Task: estimate the PET-OMat-S (machine-learned potential) result for LuMnNO [#123] (remark: not the ground state; without LO-TO splitting).
Answer: highest phonon wavenumber at q = 0 (without LO–TO splitting) 474 cm⁻¹

Q: What does SevenNet-l3i5 (machine-learned potential) give for BaPd2Ga [#166]?
A: The minimum optical phonon frequency ω_min at the Γ point (imaginary modes negative) is 49.17 cm⁻¹.